At the DFT-PBEsol level, Ga4MoV3Hf4 [I-42m] shows an enthalpy of formation of -0.4 eV atom⁻¹.